{"formula": "melt-quenched amorphous silicon oxynitride (N/(N+O) = 0.3)", "xc": "r²SCAN", "remark": "a learned potential made the glass", "static dielectric constant": 5.02}
{"formula": "melt-quenched amorphous Si0.71Al0.17Ge0.12O1.92", "xc": "r²SCAN", "remark": "a learned potential made the glass", "static dielectric constant": 4.25}
{"formula": "melt-quenched amorphous Sn0.75Ga0.2Zn0.05O1.85", "xc": "r²SCAN", "remark": "a learned potential made the glass", "static dielectric constant": 14.1}
{"formula": "melt-quenched amorphous Ba0.36Al0.35Hf0.29O1.47", "xc": "r²SCAN", "remark": "a learned potential made the glass", "static dielectric constant": 12.0}
{"formula": "melt-quenched amorphous Zn0.65Al0.14Si0.13Sn0.08O1.28", "xc": "r²SCAN", "remark": "a learned potential made the glass", "static dielectric constant": 10.9}
{"formula": "melt-quenched amorphous Zn0.45In0.34Sn0.21Ox", "xc": "r²SCAN", "remark": "a learned potential made the glass", "static dielectric constant": 15.0}
{"formula": "amorphous Si76Al24 oxynitride with 34% N", "xc": "r²SCAN", "remark": "a learned potential made the glass", "static dielectric constant": 6.12}
{"formula": "melt-quenched amorphous C-B-Si (34 at.% B and 21 at.% Si, balance C, 2.609 g/cm3)", "xc": "r²SCAN", "remark": "a learned potential made the glass", "static dielectric constant": 11.5}